First-principles data

CsRbSn2O3 (R-3m), at 4.5 GPa
functional: PBEsol
V/N: 21.3 Å^3/atom